Computed values

Compound & Space group & Theory & Incompressibility [GPa] \\
\hline
cubic TiW & #227 & PBEsol & 209 \\
trigonal PtSn₃Se₄S₄ & #164 & r2SCAN+rVV10 & 38 \\